{"formula": "ordered Sn0.5Ge0.5S", "case": "ultrathin sheet", "xc": "MS2", "calculated Eg [eV]": 0.99}
{"formula": "C5SiSn2", "sg": "R3m", "xc": "PET-OMAD-S (machine-learned potential)", "lowest q = 0 optical phonon frequency ν_opt (minus sign if imaginary) [cm⁻¹]": 66.98}